Calculated properties

Formula; System; Method; Remark; Solution energy (taking up rock-salt CaO and giving off monoclinic HfO2) [eV per Ca]
slab model of the orthorhombic Pca21 HfO2 (001) surface (free-standing, 6 cation layers); polar axis c, each 1 by 2 cell of 52 Å² takes up 2 OH⁻ on the positive face and as many H⁺ on the negative, and has 1 O vacancy plus mid-film doping with 1 Ca for Hf; LDA on r2SCAN+rVV10 geometries; not checked against measurements; -0.083